Simulation summary

According to r2SCAN+U, Li4Ni3Ti3O7(TeO6)(TeO3) in Cm has an elastic shear modulus of 64 GPa and an E of 162 GPa.

According to DFT-r2SCAN, SrRh2O4 in Fd-3m has an elastic shear modulus of 23.7 GPa and an E of 67.9 GPa.